Simulation summary

When a Mo atom (bonded to 5 S at 2.36 to 2.40 Å and 1 Cl at 2.81 Å; bonded to the added Cl; 3.0 Å into the monolayer MoS2 from the other interface) at Cl on S's site with added H (charge 0; spin moment 2 μB; 0.5 Å into the monolayer MoS2 from the interface) in a stack of amorphous HfO2 on monolayer MoS2 is calculated with PBEsol ΔSCF on HSE06+D3(BJ) geometries (remark: atoms' shifts narrowly missed their lab check; one small model of the interface; the mean of any spin-split line), the Mo 3d core-level shift relative to the same atom in the defect-free structure is -0.68 eV.